Computed values

1. wurtzite CoO(0001) with 5.7 bridging OH per nm² (a model of cobalt's native oxide) versus methylated amorphous SiO2 (a model of SiOCH), with 2.8 Si-CH3 and 1.4 OH per nm², initial uptake of bis(ethylcyclopentadienyl)ruthenium after the inhibitor aniline (100 Pa; a full layer wherever it stays), precursor at 10 Pa: transition-state theory on HSE06-D3(BJ)//r2SCAN+rVV10 (no better than guessing on published processes) (remark: r2SCAN+rVV10 missed its lab check on sticking probabilities; first steps on ideal surfaces, not a film's selectivity; one patch of a glass that a learned potential made; the limits are for a further step that takes 1 s or no time; the slab may have a lower form; this approach missed its lab check on selectivity; uptake on SiOCH is rough; uptake on oxidised Co is rough) lower bound on log₁₀(r_Co,ox/r_SiOCH) for oxidized Co at 150 °C -4.9, lower bound on log₁₀(r_Co,ox/r_SiOCH) for oxidized Co at 250 °C -4.8, lower bound on log₁₀(r_Co,ox/r_SiOCH) for oxidized Co at 350 °C -6.9, upper end of the estimated range of log10 of the oxidized Co to SiOCH uptake rate ratio at 150 °C 6.2, upper end of the estimated range of log10 of the oxidized Co to SiOCH uptake rate ratio at 250 °C 4.0, upper end of the estimated range of log10 of the oxidized Co to SiOCH uptake rate ratio at 350 °C 2.6